formula	case	method	remark	result
reaction Ru(chd)(CO)2* → Ru(CO)2* + chd* on Ru(0001)	chd: 1,3-cyclohexadiene	r²SCAN+rVV10//rev-vdW-DF2	this method puts whole depositions too far uphill	reaction energy at infinite separation of the adsorbed species -0.31 eV
the reaction SiF2I* → SiFI* + F* on Si-terminated NiSi2(111)	-	r²SCAN+rVV10//rev-vdW-DF2	not checked against measurements	reaction energy at infinite separation of the adsorbed species 0.25 eV
amorphous SiO₂ with 4.1×10¹⁴ OH/cm²	reaction O-H* + Si2H6 → O-SiH2(SiH3)* + H2, cell footprint 1.45 nm²	ωB97M-V//r²SCAN+rVV10	not checked against measurements; one patch of a glass that a learned potential made; the slab has a lower form	energy of the adsorbed products relative to the separated reactants -1.08 eV; E(separated products) − E(separated reactants) -1.03 eV; reaction energy for desorption of the gaseous product 0.05 eV
reaction Rh(cod)* → Rh* + cod* on Rh(111)	cod: 1,5-cyclooctadiene	rev-vdW-DF2	this method puts whole depositions too far uphill	reaction energy at infinite separation of the adsorbed species 0.93 eV
the reaction cyclo[C(CCH2)CCHCHCH]* → cyclo[C(CCH)CCHCHCH]* + H* on Al/Ni-terminated NiAl(110)	-	r²SCAN+rVV10//rev-vdW-DF2	not checked against measurements	reaction energy at infinite separation of the adsorbed species 0.16 eV
splitting of chemisorbed CH₃CH₂CH₂CH into adsorbed CH₃CH₂CH₂C and a hydrogen adatom on Si-terminated CoSi₂(111)	-	rev-vdW-DF2	not checked against measurements	reaction energy at infinite separation of the adsorbed species 0.67 eV
amorphous-phase MgAl₂O₄	reaction Al-O + H2O → Al-OH + H-O of one molecule with one Al-O bond, Al–O scission at a site chosen as representative, 1.91 Å bond, target Al bound to 6 O, leaving-group O shared by 3 Al and 1 Mg at 91°, 95° and 166° to the cleaved bond	r²SCAN+rVV10	this method missed its lab check on reaction energies; a learned potential made the glass; other bonds change too; the search is unsure in glasses with a metal	energy of reaction from the separated gas molecule and glass, negative when energetically favored -0.18 eV
the reaction CNH2* → NH2* + C* on Si-terminated TiSi(210) (axes b < c < a)	-	RPBE//rev-vdW-DF2	not checked against measurements; the surface itself rearranges	reaction energy at infinite separation of the adsorbed species 0.31 eV
otherwise hydrogen-terminated Si(110) surface	reaction CH3* + H* → CH4(g) (recombinative desorption) at two bonded surface atoms (Si-CH3 and Ge-H), cell cross-section 1.25 nm² parallel to the surface	RPBE//r²SCAN+rVV10	not checked against measurements	energy of reaction to the separated products 0.80 eV; ΔE(ads. products), pre-desorption reaction energy 0.94 eV; energy cost of desorbing the gaseous product from the surface -0.14 eV
AlN(0001) with 0.75 ML NH₂ + 0.25 ML NH₃ on the surface Al atoms	reaction N-H* + Si(nPr)(OMe)3 → N-Si(nPr)(OMe)2* + MeOH (Si(nPr)(OMe)3 = trimethoxy(propyl)silane), cell footprint 1.00 nm²	r²SCAN+rVV10	not checked against measurements; the polar slab has an unscreened field	energy of the adsorbed products relative to the separated reactants 0.24 eV; E(separated products) − E(separated reactants) 0.71 eV; E(separated products) − E(separated reactants), with the surface annealed 0.50 eV; reaction energy for desorption of the gaseous product 0.47 eV
reaction Ti(CH3CH(CH3)O)2(NH)* → Ti(CH3CH(CH3)O)2* + NH* on N/Ti-terminated TiN(100)	-	RPBE//rev-vdW-DF2	this method puts whole depositions too far uphill	reaction energy at infinite separation of the adsorbed species 1.61 eV
splitting of chemisorbed Al(CH₃)₃Br into adsorbed Al(CH₃)₃ and a bromine adatom on Al-terminated Al₃Ti(110)	-	optB88-vdW//rev-vdW-DF2	this method puts whole depositions too far uphill	reaction energy at infinite separation of the adsorbed species -0.16 eV
formation of Mo(NH₂)F₂* and HF* from Mo(NH₂)(HF)F₂* on the Mo/N-terminated (001) facet of β-phase Mo₂N	-	rev-vdW-DF2	this method puts whole depositions too far uphill	reaction energy at infinite separation of the adsorbed species -0.16 eV
clean (110) facet of Mo	reaction MoOCl4 → MoOCl3* + Cl* at a full inhibitor layer of pyridine (bound by pyridine → C5H4N* + ½ H2; 4.6 per nm²), cell footprint 1.54 nm²	rev-vdW-DF2//r²SCAN+rVV10	not checked against measurements	energy of the adsorbed products relative to the separated reactants -2.08 eV
surface reaction MoF₆_ads + Si_ads → MoF₅_ads + SiF_ads on Si-terminated Mo₃Si(110)	-	RPBE//rev-vdW-DF2	this method puts whole depositions too far uphill	reaction energy at infinite separation of the adsorbed species -0.75 eV
*CCCHCCF → *CCCHCC + *F on theta-CuAl₂(001) (Al-terminated)	-	rev-vdW-DF2	not checked against measurements	reaction energy at infinite separation of the adsorbed species -1.38 eV
Al–Cl bond cleavage (Al(CH₃CH(CH₂)CH₃)3Cl* → Al(CH₃CH(CH₂)CH₃)3* + Cl*) on the Al/Ir termination of IrAl(110)	-	rev-vdW-DF2	this method puts whole depositions too far uphill; a bond is so stretched that an adsorbate may be little more than its pieces	reaction energy at infinite separation of the adsorbed species -0.20 eV
the reaction SiH3N(CH3)2* → SiH2N(CH3)2* + H* on Si-terminated MnP-type RhSi(011) (axes b < a < c)	-	optB88-vdW//rev-vdW-DF2	not checked against measurements	reaction energy at infinite separation of the adsorbed species -0.88 eV
amorphous HfO₂ with 6.7×10¹⁴ OH/cm²	reaction O-H* + Zr(NMe2)4 → O-Zr(NMe2)3* + HNMe2 (Zr(NMe2)4 = tetrakis(dimethylamido)zirconium), cell footprint 1.19 nm²	r²SCAN+rVV10	not checked against measurements; one patch of a glass that a learned potential made	energy of the adsorbed products relative to the separated reactants -2.14 eV; E(separated products) − E(separated reactants) -1.01 eV; E(separated products) − E(separated reactants), with the surface annealed -2.07 eV; reaction energy for desorption of the gaseous product 1.13 eV
the reaction Ni(CH2CHCH2)(CH2CCH2)* → Ni(CH2CHCH2)* + CH2CCH2* on Ni-terminated δ-Ni2Si(100) (axes b < a < c)	-	optB88-vdW//rev-vdW-DF2	this method puts whole depositions too far uphill	reaction energy at infinite separation of the adsorbed species 0.11 eV
reaction cyclo[CCHCHCHCH]* → cyclo[CCCHCHCH]* + H* on Si-terminated C49-TiSi2(021) (axes a < c < b)	-	optB88-vdW//rev-vdW-DF2	not checked against measurements	reaction energy at infinite separation of the adsorbed species -0.40 eV
H-capped silicon (100)-(2×1) surface, one H on each atom of the dimers	reaction Si-H* + HfI4 → Si-HfI3* + HI, cell footprint 1.18 nm²	rev-vdW-DF2//r²SCAN+rVV10	not checked against measurements	energy of the adsorbed products relative to the separated reactants 0.88 eV; E(separated products) − E(separated reactants) 1.17 eV; reaction energy for desorption of the gaseous product 0.30 eV
reaction SiH2OC(CH3)(CHC(CH3)(O))* → acac* + SiH2* on Sc/Si-terminated ScSi(010) (axes c < a < b)	acac: acetylacetonate	optB88-vdW//rev-vdW-DF2	not checked against measurements; the program warned about an electronic state	reaction energy at infinite separation of the adsorbed species -0.38 eV
SiH₃* → SiH₂* + H* on W(110)	-	RPBE//rev-vdW-DF2	not checked against measurements	reaction energy at infinite separation of the adsorbed species -0.39 eV
the reaction MoCl2* → MoCl* + Cl* on Mo/Si-terminated tetragonal MoSi2(110)	-	rev-vdW-DF2	this method puts whole depositions too far uphill	reaction energy at infinite separation of the adsorbed species 0.58 eV
reaction ZrI4* → ZrI3* + I* on Si-terminated ZrSi2(021) (axes c < a < b)	-	r²SCAN+rVV10//rev-vdW-DF2	this method puts whole depositions too far uphill	reaction energy at infinite separation of the adsorbed species -0.93 eV
clean (111) facet of Cu	reaction Ru(EtCp)2 → C14H17Ru* + H* (by C-H scission; Ru(EtCp)2 = bis(ethylcyclopentadienyl)ruthenium) at a full inhibitor layer of butanethiol (bound by BuSH → C4H9S* + ½ H2; 6.1 per nm²), less one molecule per cell,, cell footprint 1.48 nm²	r²SCAN+rVV10	not checked against measurements	energy of the adsorbed products relative to the separated reactants 1.00 eV
reaction Pt(MeCp)* → Pt* + (MeCp)* on Pt(111)	-	optB88-vdW//rev-vdW-DF2	this method puts whole depositions too far uphill	reaction energy at infinite separation of the adsorbed species 0.26 eV
amorphous Si₃N₄, surface groups: 4.3 NH₂/nm² + 4.3 NH/nm²	reaction EtOH → OEt* + H* (by O-H scission, opening one of the surface's Si-N bonds; EtOH = ethanol), cell footprint 1.16 nm²	HSE06-D3(BJ)//r²SCAN+rVV10	not checked against measurements; its edge-sharing tetrahedra may be unusually reactive; one patch of a glass that a learned potential made; the slab has a lower form	annealed-surface reaction energy, separated reactants to adsorbed products -0.98 eV
amorphous InGaZnO₄ with 6.9×10¹⁴ OH/cm²	reaction MoO2Cl2 → MoO2Cl* + Cl* at a full inhibitor layer of aniline (bound by aniline + OH* → C6H6N* + H2O; 4.3 per nm²), cell footprint 1.16 nm²	optB88-vdW//r²SCAN+rVV10	not checked against measurements; one patch of a glass that a learned potential made; the slab has a lower form	energy of the adsorbed products relative to the separated reactants -0.68 eV
amorphous Ta2O5 with 4.7 OH per nm²	reaction MoCl5 → MoCl4* + Cl* at a full inhibitor layer of ethanol (bound by EtOH + OH* → C2H5O* + H2O; 4.7 per nm²), 1.27 nm² cell	HSE06-D3(BJ)//r²SCAN+rVV10	not checked against measurements; in the adsorbed product the ligand only bridges to the surface; one patch of a glass that a learned potential made; the slab has a lower form	energy of the adsorbed products relative to the separated reactants -0.34 eV
N(CH₃)₃ transfer from adsorbed AlH(N(CH₃)₃) to the Ni(111) surface (leaving adsorbed AlH)	-	rev-vdW-DF2	this method puts whole depositions too far uphill	reaction energy at infinite separation of the adsorbed species 0.18 eV